PbSnIn2 (space group No. 119), +2% axial strain in the [010] direction | HSE06 | lowest optical phonon at the zone centre (negative if imaginary) 56.83 cm⁻¹
4H-silver (space group No. 194), (0001) plane strained biaxially by -1% | optB88-vdW | lowest optical phonon at the zone centre (negative if imaginary) 36.71 cm⁻¹
gamma-nickel orthosilicate, (110) plane strained biaxially by -1.6% | SevenNet-0 (machine-learned potential) | lowest optical phonon at the zone centre (negative if imaginary) 119.1 cm⁻¹
Al2NP (space group No. 115) | LDA | lowest optical phonon at the zone centre (negative if imaginary) 213.8 cm⁻¹
Zr2Hf2CN3 (space group No. 47) | PBEsol | lowest optical phonon at the zone centre (negative if imaginary) 103.7 cm⁻¹ | electron-phonon coupling constant λ 0.560 | electrons' mean free path at 300 K 7.327 nm
Mg2Cu4SiGeS8 (space group No. 6) | SevenNet-l3i5 (machine-learned potential) | lowest optical phonon at the zone centre (negative if imaginary) 55.04 cm⁻¹
CuPS3 (space group No. 136), +2.4% axial strain in the [001] direction | r²SCAN | lowest optical phonon at the zone centre (negative if imaginary) 42.73 cm⁻¹ | mean electronic relative permittivity 6.597 | long-wavelength refractive index (mean over directions) 2.568
β-gallium selenide (space group No. 194), (10-10) plane strained biaxially by +1% | r²SCAN+D3(BJ) | lowest optical phonon at the zone centre (negative if imaginary) 15.84 cm⁻¹
cubic perovskite cesium magnesium chloride, at p = 1 GPa | r²SCAN | lowest optical phonon at the zone centre (negative if imaginary) 90.22 cm⁻¹ | mean electronic relative permittivity 2.894 | long-wavelength refractive index (mean over directions) 1.701 | birefringence (extraordinary less ordinary index) 0.000
IrTi3Hf2 (space group No. 166) | PBEsol | lowest optical phonon at the zone centre (negative if imaginary) 94.33 cm⁻¹
Zn2CdMgS4 (space group No. 121), -1.5% axial strain in the [110] direction | r²SCAN | lowest optical phonon at the zone centre (negative if imaginary) 75.67 cm⁻¹ | mean electronic relative permittivity 4.980 | long-wavelength refractive index (mean over directions) 2.232
Ag2KCsO4 (space group No. 5) | r²SCAN+D3(BJ) | lowest optical phonon at the zone centre (negative if imaginary) 56.46 cm⁻¹ | mean electronic relative permittivity 3.742 | long-wavelength refractive index (mean over directions) 1.935
β-V2O5 (space group P21/m), -1.2% biaxial strain in the (001) plane | rVV10 | lowest optical phonon at the zone centre (negative if imaginary) 90.00 cm⁻¹
GeFBr (space group No. 12) | r²SCAN+rVV10 | lowest optical phonon at the zone centre (negative if imaginary) 40.15 cm⁻¹
tin triphosphide (space group No. 25), in the unit cell of SnAs3 | LDA | lowest optical phonon at the zone centre (negative if imaginary) -264.8 cm⁻¹
Pd2LaSrAs2 (space group No. 164) | PET-OMat-S (machine-learned potential) | lowest optical phonon at the zone centre (negative if imaginary) 64.75 cm⁻¹